Compound & Symmetry & Case & Theory & Remark & Result & lab value \\
\hline
rhombohedral LiBiO₃ (112̄0) & #167 & thickness t = 8.2 Å & r2SCAN & doubtful: it includes the strain energy of another functional's geometry & surface energy per unit area 1.26 J/m² & - \\
trigonal SnPt₃S₂Se₆ & #156 & antimony replacing selenium (site 6 of 6), 1 in every 24 substituted & r2SCAN+D3(BJ) & - & electronic density of states near the Fermi level (within about 0.4 eV) 0.162 states/eV per atom & - \\
gamma′-Cu₃Al & - & - & r2SCAN+rVV10 & doubtful: it includes the strain energy of another functional's geometry & formation energy from the elements -0.19 eV per atom & Cu3Al (phase not stated): formation enthalpy = -16.8 kcal/mol, or -0.182 eV/atom (298 K) \\
cubic Li₂AgBi & #216 & - & HSE06 & - & calculated Eg 0.00 eV & - \\
orthorhombic Ga₅P₂As₃ (100) & #44 & thickness t = 7.9 Å & rSCAN & - & E_vac − E_VBM 5.41 eV & - \\
orthorhombic WIrO₄ (010) & #65 & thickness t = 9.9 Å & LDA & - & electronic density of states near the Fermi level (within about 0.2 eV) 0.430 states/eV per atom & - \\
2H-SnS₂ & #164 & two-dimensional crystal, N = 2 layers & LDA & - & orientationally averaged effective hole mass (harmonic average) 0.435 m_e & - \\
trigonal PbSi₅C₆ (101̄0) & #157 & thickness t = 9.6 Å & LDA & doubtful: it includes the strain energy of another functional's geometry & surface energy per unit area 2.59 J/m² & - \\